First-principles data

| Crystal | Symmetry | Case | Method | Remark | Result |
|---|---|---|---|---|---|
| Yb(H2SO4)2(HSO4)2 | P-1 | - | r2SCAN+rVV10 | - | calculated band gap E_g 0.45 eV |
| Ba2 Ga1 Ir1 | R3m | - | r2SCAN+rVV10 | - | total spin moment (SOC included) 0.40 μB per formula unit |
| SrIr2CuGa4 | R-3m | 193Ir Mössbauer spectrum | r2SCAN | - | QS(Ir) 0.97 mm/s; EFG V_zz (Ir) 6.27 ×10²¹ V/m²; asymmetry parameter η of the Ir EFG tensor 0.00 |
| PdPt4Au | P4/mmm | - | r2SCAN | - | universal anisotropy index A^U 0.76 |
| AgIn3As2S2 | P-4m2 | holes | HSE06+SOC | - | thermopower at 300 K for a doping level of 1e+18 cm⁻³ 460 μV/K; thermopower at 300 K for a doping level of 1e+19 cm⁻³ 280 μV/K; thermopower at 300 K for a doping level of 1e+20 cm⁻³ 139 μV/K; thermopower at 300 K for a doping level of 1e+21 cm⁻³ 47 μV/K |
| K2 Pd1 Po2 | Immm | - | r2SCAN+rVV10 shifted to the HSE06 gap | - | coefficient of direct absorption for 589 nm light 38 per μm |
| a-Ti0.9Al0.1O1.95/Ga2AsSb heterojunction | - | - | r2SCAN | a learned potential made the glass; this method failed its lab check | mass density of the insulator 3.153 g/cc; optical dielectric constant of the insulator 4.280 |
| Ba5 Bi2 O10 | Cc | W_Bi center, 4a position, fractional coordinates 0.02, 0.35, 0.7, equilibrated with the crystal's decomposition phases | r2SCAN with HSE06 band edges | - | defect formation energy ΔH_D,q (q = +1, E_F = E_V) -0.78 eV |